Task: estimate the r²SCAN+rVV10 result for AlCl3 adsorbed on bare TiN(100) (coverage 0.86 per nm², intact).
Answer: min. d(Cl–Ti), adsorbate Cl to surface Ti 2.64 Å, min. d(Al–N), adsorbate Al to surface N 1.86 Å and largest change in Al-Cl bond length on adsorption 0.106 Å

Task: estimate the r²SCAN+rVV10 result for AlMe2Cl adsorbed on bare anatase TiO2(101) (coverage 0.86 per nm², intact).
Answer: min. d(Cl–Ti), adsorbate Cl to surface Ti 2.57 Å, min. d(Al–O), adsorbate Al to surface O 1.84 Å, largest change in Al-Cl bond length on adsorption 0.173 Å and largest change in Al-C bond length on adsorption 0.035 Å